DFT (LDA) run on hexagonal Mo-Ni compound MoNi7 (P-6m2), +1% biaxial strain in the (0001) plane finished: mean density of states in a window of roughly ±0.2 eV centred on EF = 1.113 states/eV per atom, E(ε) − E(0) = 3.168 meV atom⁻¹, mean in-plane stress σ∥ (positive = tensile) = 4.604 GPa
DFT-r2SCAN run on monoclinic ordered Zn0.5Hg0.5S0.5Se0.5 (P2/m) finished: mean density of states in a window of roughly ±0.2 eV centred on EF = 0.260 states/eV per atom
DFT-PBEsol run on rhombohedral Sr-Mg-Pt-Sn compound SrMgPt4Sn2 (R-3m), +1.5% uniaxial strain along [0001], other dimensions held finished: mean density of states in a window of roughly ±0.2 eV centred on EF = 0.352 states/eV per atom
BEEF-vdW run on tetragonal Mn-Pd-In compound Mn3Pd4In (I4/mmm), at 8 GPa (remark: not the ground state; doubtful: it relaxed to a cell whose proportions differ from the given one's by over 8%) finished: mean density of states in a window of roughly ±0.2 eV centred on EF = 0.465 states/eV per atom, near-EF spin polarization = -31.28 %, maximum atom-resolved spin moment = 4.009 μ_B
DFT (LDA) run on hexagonal La-Cu-Al compound LaCuAl (P-6m2), on the lattice of LaPdAl finished: mean density of states in a window of roughly ±0.2 eV centred on EF = 1.238 states/eV per atom, mean magnitude of the group velocity on the Fermi surface = 2.752 10⁵ m/s
DFT-PBEsol run on Zr3AlN (Cmcm), +1% uniaxial strain along [010] finished: mean density of states in a window of roughly ±0.2 eV centred on EF = 0.632 states/eV per atom, E(ε) − E(0) = 0.838 meV atom⁻¹, uniaxial stress (tension positive) = 1.574 GPa
PBEsol+SOC run on hexagonal Rh-Co-Pt compound RhCo6Pt (P-6m2) finished: mean density of states in a window of roughly ±0.2 eV centred on EF = 0.832 states/eV per atom, maximum atom-resolved spin moment = 1.720 μ_B, magnitude of the largest atomic orbital magnetic moment = 0.080 μ_B
TPSS run on trigonal niobium titanium oxide (NbTi2O6) (P-31m) finished: mean density of states in a window of roughly ±0.2 eV centred on EF = 0.584 states/eV per atom, near-EF spin polarization = 53.02 %, maximum atom-resolved spin moment = 0.275 μ_B